First-principles data

We ran r²SCAN+rVV10 on a surface Al atom (bonded to 2 F and 2 O, and to F of the adsorbate; 1.0 Å below the adsorbate-free surface's top heavy atom) beside reacted F2 (split into 2 × F (on Al)) on amorphous Al2O3 with 7.2 F per nm² (coverage 0.90 per nm²) (remark: one small patch, and a learned potential made the glass; the surface is metastable, as it has a lower form; other products may be lower) and found that its d_min(Al–F) is 1.66 Å, its Al-F bond length (max) is 1.76 Å, its d_min(Al–O) is 1.89 Å, its Al-O bond length (max) is 2.04 Å and its Al–F bond length to the adsorbate is 1.90 Å.